First-principles data

Mg23Nd6Si (No. 225) by r²SCAN -> average volume per atom 25 Å³ per atom